Within LDA on r²SCAN+rVV10 geometries, a polar o-phase (Pca21) ZrO2 (011) film with 8 layers of metal ions and vacuum on both sides (polarization along c, fluorine substituted for oxygen 2:1 on both surfaces, 2 O replaced per surface per 38 Å² cell) (remark: not checked against measurements; includes the effect of the field from its faces' net charge; the bare film is only metastable; it may have no barrier to the lower form; only metastable) is found to have a ΔE_rxn per O exchanged for 2 F (clean-slab reference, HF consumed, H2O formed, negative if favored) of -2.434 eV.